Calculated properties

| Formula | Symmetry | System | Method | Remark | Energy relative to the P3m1 order with 25% unlike pairs [meV/atom] |
|---|---|---|---|---|---|
| Zn2SeS | P3m1, trigonal | P3m1 atomic arrangement with 12% mixed pairs | MACE-MPA-0 (machine-learned potential) | - | -1.233 |
| HfSSe | P-3m1, trigonal | P-3m1 atomic arrangement with 38% mixed pairs | DFT-r2SCAN | doubtful: it includes the strain energy of another functional's geometry | 0.077 |
| Ga3Al5N8 | P3m1 | P3m1 order with 38% unlike pairs | DFT-r2SCAN | doubtful: it includes the strain energy of another functional's geometry | 0.463 |
| MgZnSe2 | P3m1 | P3m1 order with 38% unlike pairs | DFT-PBEsol | - | 0.127 |
| TiSiC2 | P6_3mc, hexagonal | P3m1 atomic arrangement with 50% mixed pairs | DFT-PBE | - | 42.67 |
| HgZnSe2 | P3m1, trigonal | P3m1 atomic arrangement with 12% mixed pairs | DFT-PBEsol | - | -1.168 |
| Ga4Te2SeS | P3m1, trigonal | P3m1 atomic arrangement with 12% mixed pairs | revPBE+D3 | doubtful: it includes the strain energy of another functional's geometry | 1.186 |
| CdZnS2 | P3m1, trigonal | P3m1 atomic arrangement with 38% mixed pairs | DFT-PBEsol | doubtful: it includes the strain energy of another functional's geometry | -0.173 |
| MgZnO2 | P3m1 | P3m1 order with 38% unlike pairs | PET-OMAD-S (machine-learned potential) | - | -1.889 |
| HgZnS2 | P3m1 | P3m1 order with 12% unlike pairs | PET-OMat-S (machine-learned potential) | - | -0.786 |
| Cd2STe | P3m1, trigonal | P3m1 atomic arrangement with 38% mixed pairs | DFT-PBEsol | - | 2.181 |
| In4TeSe2S | P3m1, trigonal | P3m1 atomic arrangement with 12% mixed pairs | PBE+D3(BJ) | - | 0.341 |
| Cd2SSe | P3m1, trigonal | P3m1 atomic arrangement with 50% mixed pairs | vdW-DF-C09 | doubtful: it includes the strain energy of another functional's geometry | 0.309 |
| Mg3Zn5O8 | P3m1, trigonal | P3m1 atomic arrangement with 12% mixed pairs | DFT-PBE | doubtful: it includes the strain energy of another functional's geometry | 1.099 |
| Ti4S5Se3 | P3m1, trigonal | P3m1 atomic arrangement with 15% mixed pairs | rev-vdW-DF2 | doubtful: it includes the strain energy of another functional's geometry | -8.743 |
| PtSSe | P-3m1 | P-3m1 order with 25% unlike pairs | MACE-MPA-0 (machine-learned potential) | doubtful: it includes the strain energy of another functional's geometry | -4.897 |